DFT results

Calculations on CdMg4S8Zn3 [P1] with HSE06 hybrid DFT yield an average volume per atom of 21.9 Å3/atom.

Calculations on ordered In0.5Ga1.5S3 [P1] with PET-OMat-S+D3(BJ) (machine-learned potential) yield an average volume per atom of 22.3 Å3/atom.